{"formula": "orthorhombic TaRhP", "sg": "Pnma", "xc": "r2SCAN+D3(BJ)-ATM", "density of electronic states g(E) within roughly 0.4 eV on either side of the Fermi level [states/eV per atom]": 0.538}